DFT results

| Crystal | Symmetry | Functional | Result |
|---|---|---|---|
| Sr2Ca3Ga2 | C2/m | DFT (r2SCAN) | orbital-resolved DOS at E_F for Sr 4d (eV⁻¹ per Sr atom) 0.78; orbital-resolved DOS at E_F for Ca 3d (eV⁻¹ per Ca atom) 0.54; orbital-resolved DOS at E_F for Ga 4s (eV⁻¹ per Ga atom) 0.023; orbital-resolved DOS at E_F for Ga 4p (eV⁻¹ per Ga atom) 0.89 |
| monoclinic Ba-Sr-Cu compound BaSrCu | Pm, no. 6 | r2SCAN+rVV10 | orbital-resolved DOS at E_F for Ba 5d (eV⁻¹ per Ba atom) 0.76; orbital-resolved DOS at E_F for Sr 4d (eV⁻¹ per Sr atom) 0.51; orbital-resolved DOS at E_F for Cu 3d (eV⁻¹ per Cu atom) 0.039 |